Calculated properties

When the pre-reaction complex of the gas-phase protolysis W(NH$_{2}$)$_{2}$Br$_{3}$ + NH$_{3}$ → W(NH$_{2}$)$_{3}$Br$_{2}$ + HBr (doublet) is calculated with ωB97M-V//ωB97X-D3(BJ) (remark: not checked against measurements; strong spin-orbit coupling is left out), the 298 K enthalpy referenced to the isolated reactants is -105.1 kJ/mol.
When 2H-WSe2 (P63/mmc) with P on 2.08% of the Se sites (6.7×10²⁰ cm⁻³) (bulk layered crystal, periodic array of neutral dopants, at the undoped r2SCAN+rVV10 lattice, no spin-orbit coupling) is calculated with HSE06 on r²SCAN+rVV10 geometries (remark: this method missed its lab check), the theoretical E$_{g}$(doped) − E$_{g}$(undoped), taken between host-like band edges is -0.138 eV.
When the reaction Al(acac)(CH3)2* → Al(acac)(CH3)* + CH3* on Pt(111) (acac: acetylacetonate) is calculated with rev-vdW-DF2, the TS Al···C distance (bond cleavage) is 2.83 Å, the absolute value of the transition-state imaginary frequency, frozen slab is 33 cm-1, the net QTAIM charge on the adsorbate in the transition state is 0.90 e and the zero-point energy contribution to the forward activation barrier is -0.01 eV.
When gaseous Pt(CO)3(py) (name: tricarbonyl(pyridine)platinum) is calculated with G0W0@ωB97X-D3(BJ)//ωB97X-D3(BJ) (remark: not checked against measurements), the electron binding energy of occupied level 13, numbered downward from the highest with degenerate levels taken together is 15.6 eV, the electron binding energy of occupied level 14, numbered downward from the highest with degenerate levels taken together is 16.4 eV, the electron binding energy of occupied level 15, numbered downward from the highest with degenerate levels taken together is 16.7 eV, the electron binding energy of occupied level 16, numbered downward from the highest with degenerate levels taken together is 18.3 eV, the electron binding energy of occupied level 17, numbered downward from the highest with degenerate levels taken together is 18.6 eV and the electron binding energy of occupied level 18, numbered downward from the highest with degenerate levels taken together is 18.9 eV.
We ran r²SCAN on a Ga vacancy with 3 added H near the amorphous SiO$_{2}$/amorphous InGaZnO$_{4}$ interface (2.6 Å into the amorphous InGaZnO4 from interface 1) (remark: one site in one model; one charge is only metastable; includes a wider rearrangement of the stack; the same calculation in HSE06 missed its lab check) and found that its trap energy E$_{T}$ − E$_{V}$ for the +1/0 transition, with respect to the a-InGaZnO$_{4}$ valence band is -1.13 eV.
When an O atom (neighbours Ga at 1.93 Å (which has 5 O), Ga at 1.99 Å (5 O), In at 2.26 Å (6 O), In at 2.27 Å (6 O); 1.67 Å from the defect) at an O vacancy (charge +2; the missing O was bonded to 3 Ga; nearest metals Ga at 1.6 Å, Ga at 2.1 Å, Ga at 2.7 Å, Ga at 2.7 Å and In at 3.2 Å) in non-crystalline InGaZnO$_{4}$ formed by cooling at 3 kelvin per picosecond is calculated with r²SCAN with a full core hole (remark: such values missed their lab check; a learned potential made the glass; includes a lasting rearrangement of the glass), the defect-induced shift of the same atom's O K-edge onset is 0.29 eV and the shift in the center of gravity of the O K-edge absorption relative to the same atom without the defect is 0.20 eV.
When an O atom (bonded to 4 Ga; 3.35 Å from the defect) at interstitial H (charge -1; as a hydroxyl; nearest metals Ga at 2.5 Å, Ga at 2.6 Å, Ga at 2.9 Å, Ga at 3.2 Å and Ga at 3.2 Å) in amorphous Ga2O3 is calculated with r²SCAN (remark: not checked against measurements; a learned potential made the glass; it may ionize in a larger cell; metals trap two of the electrons; without the cell's charged background, about 0.2 eV higher per unit of positive charge; with the core hole its sign may differ), the O 1s binding energy shift in the initial-state approximation, relative to the O mean in the pristine film is 0.42 eV and the initial-state O 1s core-level binding energy shift relative to the same atom in the defect-free structure is -0.05 eV.
When a C atom (in C5HF6O2, which has no bond to the surface; bonded to 3 F and C; one of 2 alike) of reacted hexafluoroacetylacetone (enol) (split into C5HF6O2 (with no bond to the surface) and H (on O)) on hydroxylated α-Al$_{2}$O$_{3}$(0001) (15.3 bridging OH/nm²) (coverage 0.73 per nm²) is calculated with HSE06 ΔSCF on r²SCAN+rVV10 geometries (remark: not checked against measurements; other products may be lower), the carbon 1s core-level shift relative to C bonded to 3 F and C in hexafluoroacetylacetone vapour, averaged over 2 such atoms is -2.42 eV.